First-principles data

missing O atom with N added, near the boundary of amorphous Al2O3 on amorphous InGa3Zn2O8, 4.9 Å into the a-InGa3Zn2O8 from interface 1 by TASK (remark: one site in one model; shallow levels aren't counted; includes a wider rearrangement of the stack) -> equilibrium trap charge state with E_F at E_v of a-InGa3Zn2O8 3 e, stable charge q with the Fermi energy at the amorphous InGa3Zn2O8 conduction-band edge -1 e
Zr in P63/mmc, Ni_i by optB86b-vdW on r²SCAN geometries (remark: not checked against measurements) -> solution energy of Ni relative to bulk Ni 0.65 eV